Computed values

Q: What does r²SCAN+rVV10 give for Al2SnSe4 (Cccm)?
A: The electron density of states mass is 0.93 m_e, the effective density of conduction states at 300 K is 2.2e+19 per cm³, the distance to the next conduction band is 0.10 eV, the hole mass is 0.57 m_e, the hole density of states mass is 0.90 m_e and the effective density of valence states at 300 K is 2.2e+19 per cm³.

Q: What does r²SCAN+rVV10 give for orthorhombic Ca2MgBi2 (Ibam, No. 72)?
A: The electron density of states mass is 0.65 m_e, the effective density of conduction states at 300 K is 1.3e+19 per cm³, the distance to the next conduction band is 0.20 eV, the hole mass is 0.44 m_e, the hole density of states mass is 0.51 m_e and the effective density of valence states at 300 K is 9.2e+18 per cm³.

Task: estimate the r²SCAN+U result for NiGeO3 (Pmma).
Answer: electron density of states mass 0.34 m_e, effective density of conduction states at 300 K 4.9e+18 per cm³, distance to the next conduction band of its spin 1.28 eV, hole mass 2.2 m_e, hole density of states mass 2.3 m_e and effective density of valence states at 300 K 8.6e+19 per cm³

Q: What does r²SCAN+rVV10 give for C10H10OS (P-1)?
A: The electron density of states mass is 4.8 m_e, the effective density of conduction states at 300 K is 2.7e+20 per cm³, the distance to the next conduction band is 0.06 eV, the hole mass is 15 m_e, the hole density of states mass is 13 m_e and the effective density of valence states at 300 K is 1.2e+21 per cm³.

Task: estimate the r²SCAN+U+rVV10 result for Ti3TeCl7 (P3m1).
Answer: electron density of states mass 5.9 m_e, effective density of conduction states at 300 K 3.6e+20 per cm³, distance to the next conduction band of its spin 0.00 eV, distance to the conduction bottom of the other spin 0.50 eV, hole mass 4.0 m_e and hole density of states mass 3.4 m_e

Task: estimate the r²SCAN+rVV10 result for trigonal MoTeSe (P-3m1, No. 164).
Answer: electron density of states mass 2.1 m_e, effective density of conduction states at 300 K 7.6e+19 per cm³, distance to the next conduction band 0.47 eV, hole mass 1.2 m_e, hole density of states mass 1.8 m_e and effective density of valence states at 300 K 5.9e+19 per cm³

Q: What does r²SCAN+rVV10 give for monoclinic RbK2NpS4 (P2/m, No. 10)?
A: The electron density of states mass is 9.0 m_e, the effective density of conduction states at 300 K is 6.8e+20 per cm³, the distance to the next conduction band of its spin is 0.00 eV, the hole mass is 3.8 m_e, the hole density of states mass is 5.6 m_e and the effective density of valence states at 300 K is 3.3e+20 per cm³.

Q: What does r2SCAN meta-GGA give for double perovskite Ca3TeO6?
A: The electron density of states mass is 0.60 m_e, the effective density of conduction states at 300 K is 1.2e+19 per cm³, the distance to the next conduction band is 0.07 eV, the hole mass is 4.8 m_e, the hole density of states mass is 7.9 m_e and the effective density of valence states at 300 K is 5.5e+20 per cm³.

Task: estimate the r2SCAN meta-GGA result for Sm2TbYN4 (P2/m).
Answer: electron density of states mass 0.50 m_e, effective density of conduction states at 300 K 8.9e+18 per cm³, distance to the next conduction band 0.00 eV, hole mass 0.49 m_e, hole density of states mass 1.1 m_e and effective density of valence states at 300 K 2.8e+19 per cm³

Q: What does r2SCAN meta-GGA give for orthorhombic CsBe4(BO3)3 (Pnma, No. 62)?
A: The electron density of states mass is 0.59 m_e, the effective density of conduction states at 300 K is 1.1e+19 per cm³, the distance to the next conduction band is 0.34 eV, the hole mass is 10 m_e, the hole density of states mass is 12 m_e and the effective density of valence states at 300 K is 1.1e+21 per cm³.

Task: estimate the r²SCAN+U result for triclinic SrZnFe(PO4)2 (P-1, No. 2).
Answer: electron density of states mass 0.74 m_e, effective density of conduction states at 300 K 1.6e+19 per cm³, distance to the next conduction band of its spin 0.10 eV, hole density of states mass 22 m_e, effective density of valence states at 300 K 2.6e+21 per cm³ and distance to the next valence band of its spin 0.19 eV

Q: What does r²SCAN+rVV10 give for Rb3La2SmTe6 (C2/m)?
A: The electron density of states mass is 1.4 m_e, the effective density of conduction states at 300 K is 4.2e+19 per cm³, the distance to the next conduction band is 0.16 eV, the hole mass is 0.71 m_e, the hole density of states mass is 1.3 m_e and the effective density of valence states at 300 K is 3.8e+19 per cm³.

Q: What does r2SCAN meta-GGA give for cubic NaBa4B3N6 (Im-3m, No. 229)?
A: The electron density of states mass is 0.63 m_e, the effective density of conduction states at 300 K is 1.3e+19 per cm³, the distance to the next conduction band is 0.00 eV, the hole mass is 1.2 m_e, the hole density of states mass is 3.1 m_e and the effective density of valence states at 300 K is 1.4e+20 per cm³.

Task: estimate the r²SCAN+rVV10 result for orthorhombic SnF4 (Cmmm, No. 65).
Answer: electron density of states mass 0.53 m_e, effective density of conduction states at 300 K 9.8e+18 per cm³, distance to the next conduction band 4.28 eV, hole mass 4.0 m_e, hole density of states mass 13 m_e and effective density of valence states at 300 K 1.1e+21 per cm³

Task: estimate the r²SCAN+U+rVV10 result for monoclinic CsNiVBr6 (C2, No. 5).
Answer: electron density of states mass 3.8 m_e, effective density of conduction states at 300 K 1.9e+20 per cm³, distance to the next conduction band of its spin 1.17 eV, distance to the conduction bottom of the other spin 1.26 eV, hole mass 17 m_e and hole density of states mass 9.4 m_e

Q: What does r2SCAN meta-GGA give for Rb2Be2Si2O7 (Pnn2)?
A: The electron density of states mass is 0.50 m_e, the effective density of conduction states at 300 K is 8.9e+18 per cm³, the distance to the next conduction band is 1.45 eV, the hole mass is 4.0 m_e, the hole density of states mass is 3.8 m_e and the effective density of valence states at 300 K is 1.9e+20 per cm³.